## Pu2SrRb3O9 in #8
r2SCAN shifted to the HSE06 gap results
n(589 nm) at 29° from the a axis: 2.18
n (E ∥ b, λ = 589 nm): 2.25
n (λ = 589 nm, E at 29° to c): 2.25

## MoSmBa2O6 in #2
r2SCAN+U shifted to the HSE06 gap results
n(589 nm) at 31° from the a axis: 2.26
n(589 nm) at 60° from the a axis: 2.27
refractive index at 589 nm for light polarized at 13° to b: 2.31

## Tl5SbSe4 in C2/m
r2SCAN+rVV10 shifted to the HSE06 gap results
refractive index n for 589 nm light polarised nearly normal to the b–c plane: 4.19
n (E ∥ b, λ = 589 nm): 5.43
n (λ = 589 nm, E at 4° to c): 5.37

## MoFeCa2O6 in #12
r2SCAN+U shifted to the HSE06 gap results
refractive index for 589 nm light polarised parallel to the c-axis: 1.52
n (E ∥ b, λ = 589 nm): 1.72
RI (589 nm, ⊥ bc plane): 2.54

## TlSbF4 in #14
r2SCAN shifted to the HSE06 gap results
n (λ = 589 nm, E at 28° to c): 1.77
n (E ∥ b, λ = 589 nm): 1.82
n(589 nm) at 19° from the a axis: 1.83

## InAcLaN3 in #11
r2SCAN shifted to the HSE06 gap results
n (λ = 589 nm, E at 37° to c): 2.95
n (E ∥ b, λ = 589 nm): 3.06
n(589 nm) at 31° from the a axis: 3.12

## Zn2Rb5FrO5 in #8
r2SCAN shifted to the HSE06 gap results
n (λ = 589 nm, E at 35° to c): 1.78
n (E ∥ b, λ = 589 nm): 1.86
n(589 nm) at 38° from the a axis: 1.88

## (NH4)4P4S8·2H2O in #55
r2SCAN+rVV10 shifted to the HSE06 gap results
refractive index na at 589 nm: 2.17
n (E ∥ b, λ = 589 nm): 2.12
refractive index for 589 nm light polarised parallel to the c-axis: 2.05

## K3AgSn3Se8 in P4/nbm
r2SCAN+rVV10 shifted to the HSE06 gap results
ordinary refractive index at 589 nm: 2.70
refractive index for 589 nm light polarised parallel to the c-axis: 3.19

## Pa3NaRb4Se8 in #166
r2SCAN+rVV10 shifted to the HSE06 gap results
ordinary refractive index at 589 nm: 2.43
refractive index for 589 nm light polarised parallel to the c-axis: 2.37

## K2SbCl5 in #14
r2SCAN+rVV10 shifted to the HSE06 gap results
n(589 nm) at 52° from the a axis: 1.88
n (E ∥ b, λ = 589 nm): 1.90
n (λ = 589 nm, E at 32° to c): 1.97

## SrCu(OH)4·H2O in #13
r2SCAN shifted to the HSE06 gap results
principal refractive index at 589 nm (axis nearly normal to the ab plane): 1.57
n (E ∥ b, λ = 589 nm): 1.62
n(589 nm) at 7° from the a axis: 1.63

## C4H4O6Pb in #19
r2SCAN+rVV10 shifted to the HSE06 gap results
refractive index na at 589 nm: 1.87
n (E ∥ b, λ = 589 nm): 1.85
refractive index for 589 nm light polarised parallel to the c-axis: 1.78

## BeCu2SiS4 in #121
r2SCAN shifted to the HSE06 gap results
ordinary refractive index at 589 nm: 2.56
refractive index for 589 nm light polarised parallel to the c-axis: 2.70

## NpCoKCl6 in #149
r2SCAN+U+rVV10 shifted to the HSE06 gap results
ordinary refractive index at 589 nm: 1.77
refractive index for 589 nm light polarised parallel to the c-axis: 1.69

## C12H12CdO6 in #20
r2SCAN+rVV10 shifted to the HSE06 gap results
refractive index na at 589 nm: 2.07
n (E ∥ b, λ = 589 nm): 1.87
refractive index for 589 nm light polarised parallel to the c-axis: 1.89